Within r²SCAN+SOC, Te substituting for Sb in Ga3NPSb (C2) (1 in 5) is found to have a density of states within about 0.4 eV of the Fermi level of 0.133 states/eV per atom.